First-principles data

Q: What does DFT (r2SCAN) give for the P_O defect (site 1 of 4) in CaGa4O7 in No. 15 (1 in every 14 substituted) (remark: doubtful: the k-mesh, or the interpolation on it, may be too coarse)?
A: The total spin magnetic moment of the cell is 0.500 μ_B and the maximum site-projected spin moment is 0.199 μ_B.

Q: What does r2SCAN+rVV10 give for NaAgMnTe2 in No. 156?
A: The total spin magnetic moment of the cell is 30 μ_B and the maximum site-projected spin moment is 4.561 μ_B.

Task: estimate the vdW-DF result for the P_O defect (next to 2 Ni) in Y2Ni2O7 in No. 227 (1 in every 28 substituted).
Answer: total spin magnetic moment of the cell 4.981 μ_B and maximum site-projected spin moment 0.709 μ_B

Task: estimate the DFT (r2SCAN) result for the Au_Mg defect in SrMg2H6 in No. 123 (1 in every 8 substituted).
Answer: total spin magnetic moment of the cell 1 μ_B and maximum site-projected spin moment 0.258 μ_B

Q: What does r2SCAN+D3(BJ)-ATM give for the Pt_Ge defect in germanium diselenide in No. 122 (1 in every 16 substituted)?
A: The total spin magnetic moment of the cell is 2 μ_B and the maximum site-projected spin moment is 0.504 μ_B.

Task: estimate the PBEsol+D3(BJ) result for the neutral V_O defect (site 5 of 5) in H2CuSeO5 in No. 2 (calculated in a cell of 36 atoms) (remark: doubtful).
Answer: total spin magnetic moment of the cell 2 μ_B and maximum site-projected spin moment 0.611 μ_B

Task: estimate the DFT (PBEsol) result for the C_O defect (site 1 of 2) in magnesium orthosilicate in No. 164 (1 in every 24 substituted).
Answer: total spin magnetic moment of the cell 2 μ_B and maximum site-projected spin moment 0.914 μ_B

Q: What does r2SCAN+D3(BJ) give for the neutral Se_In defect (site 1 of 3) in a sheet of ordered In0.875Ga0.125Se (calculated in a cell of 32 atoms)?
A: The total spin magnetic moment of the cell is 1 μ_B and the maximum site-projected spin moment is 0.429 μ_B.

Task: estimate the DFT (r2SCAN) result for the Bi_V defect in mcbirneyite (copper(II) orthovanadate) (1 in every 4 substituted) (remark: doubtful).
Answer: total spin magnetic moment of the cell 4 μ_B and maximum site-projected spin moment 0.692 μ_B

Task: estimate the r2SCAN+D4 result for the Te_Cl defect (18-fold site) in Ba7F12Cl2 in No. 174 (1 in every 4 substituted).
Answer: total spin magnetic moment of the cell 1 μ_B and maximum site-projected spin moment 0.743 μ_B

Task: estimate the DFT (PBEsol) result for the neutral V_Mg defect (site 1 of 2) in Mg4CdZnO6 in No. 12 (calculated in a cell of 24 atoms).
Answer: total spin magnetic moment of the cell 2 μ_B and maximum site-projected spin moment 0.337 μ_B

Task: estimate the DFT (r2SCAN) result for the Bi_Sn defect in perovskite calcium stannate (1 in every 8 substituted).
Answer: total spin magnetic moment of the cell 1 μ_B and maximum site-projected spin moment 0.159 μ_B

Q: What does DFT (PBEsol) give for a neutral Sb vacancy (site 1 of 2) in Al2AsSb in P3m1 (32-atom cell) (remark: doubtful)?
A: The total spin magnetic moment of the cell is 0.445 μ_B and the maximum site-projected spin moment is 0.057 μ_B.

Task: estimate the r2SCAN+D3(BJ) result for the H_O defect (site 1 of 3) in θ-alumina (4.17% H-doped).
Answer: total spin magnetic moment of the cell 1 μ_B and maximum site-projected spin moment 0.082 μ_B

Task: estimate the DFT (PBEsol) result for the Cr_Al defect in trititanium aluminide in No. 194 (1 in every 6 substituted) (remark: doubtful: the moment doesn't fit the electron count, so bands are partly filled on this k-mesh).
Answer: total spin magnetic moment of the cell 1.91 μ_B and maximum site-projected spin moment 1.795 μ_B

Q: What does DFT (r2SCAN) give for Ga substituting for Hg (site 1 of 2) in Cd5Hg3Te8 in Fmm2 (1 in 6) (remark: doubtful)?
A: The total spin magnetic moment of the cell is 0.249 μ_B and the maximum site-projected spin moment is 0.058 μ_B.

Task: estimate the SOGGA result for the neutral V_Cr defect in Ca2CrNbO6 in No. 14 (calculated in a cell of 40 atoms) (remark: not the ground state).
Answer: total spin magnetic moment of the cell 6.001 μ_B and maximum site-projected spin moment 1.931 μ_B

Q: What does vdW-DF give for the Sb_Te defect in Na3TeF in No. 166 (1 in every 7 substituted)?
A: The total spin magnetic moment of the cell is 1 μ_B and the maximum site-projected spin moment is 0.551 μ_B.

Task: estimate the r2SCAN+rVV10 result for a neutral Rb-on-Sr antisite in Rb2SrCaAs2 in P-4m2 (24-atom cell).
Answer: total spin magnetic moment of the cell 1 μ_B and maximum site-projected spin moment 0.167 μ_B

Task: estimate the DFT (r2SCAN) result for the Co_Pd defect (site 2 of 4) in Pd9AgSn2 in No. 123 (1 in every 18 substituted) (remark: doubtful).
Answer: total spin magnetic moment of the cell 2.133 μ_B

Q: What does DFT (PBEsol) give for the neutral Zr_i defect in Ba2ZrTiO6 in No. 99 (calculated in a cell of 30 atoms) (remark: doubtful: the cell isn't fully relaxed)?
A: The total spin magnetic moment of the cell is 0.667 μ_B and the maximum site-projected spin moment is 0.218 μ_B.

Task: estimate the DFT-LDA result for P substituting for O (site 2 of 4) in CaAl2O4 in P21/m (12.5% P) (remark: doubtful).
Answer: total spin magnetic moment of the cell 0.092 μ_B and maximum site-projected spin moment 0.068 μ_B

Q: What does r2SCAN+D3(BJ) give for a neutral Li vacancy in LiCl in F-43m (54-atom cell)?
A: The total spin magnetic moment of the cell is 1 μ_B and the maximum site-projected spin moment is 0.164 μ_B.

Task: estimate the DFT (PBEsol) result for the neutral V_As defect (site 1 of 2) in Ga6PAs5 in No. 157 (calculated in a cell of 36 atoms) (remark: doubtful).
Answer: total spin magnetic moment of the cell 0.241 μ_B and maximum site-projected spin moment 0.021 μ_B